Simulation summary

With r2SCAN+rVV10+SOC, we obtain for substrate-free 1L h-BN with one adsorbed Ni atom (remark: such values missed their lab check) a (+/0) donor level above the valence band of 0.95 eV, an ε(+1/0) − E$_{vac}$ of -5.09 eV, an acceptor ionization energy (0/−) of 4.11 eV and an ε(0/-1) − E$_{vac}$ of -1.93 eV.